First-principles data

DD-PBE0 on HSE06 geometries gives the complex formed by Be replacing Ga and O replacing As (Be_Ga–O_As) in cubic gallium monoarsenide (charge -1, spin 1/2, about Cs symmetry, nucleus: As with 4 Ga at 2.46 Å, 6.21 Å from the atom with the most spin, mean of 2 alike) (remark: this charge is never the stable one; the isotropic part lacks core polarization) an isotropic ⁷⁵As hyperfine coupling a of 61.5 MHz and an axial ⁷⁵As hyperfine coupling b (A∥ = a + 2b) of 5.26 MHz.